Computed values

## Cs3RhF6 (R-3), neutral Rh interstitial, 30-atom cell, from the pure elements
BLYP results
remark: doubtful: it includes the strain energy of another functional's geometry
energy of formation: 4.7 eV

## La2Au3Ga5 (P-4m2), neutral Ga vacancy (site 2 of 4), 30-atom cell, from the pure elements
SCAN+rVV10 results
remark: doubtful: it includes the strain energy of another functional's geometry
energy of formation: 1.1 eV